monazite-type strontium selenate / DFT-HSE06 / calculated bandgap energy: 5.97 eV
NaCa3SiS3 (space group P-42m) / DFT-r2SCAN / net magnetic moment μ: 0.00 μB/atom
RaIrAl$_4$ (space group Pmma), compare: mixture / RPBE / V$_{RPBE}$: 23.26 Å³/atom / ΔE$_f$ (RPBE): -0.458 eV/atom
W$_2$Ir (space group P4$_2$/mnm) / DFT-r2SCAN / E$_f$: -0.08 eV/atom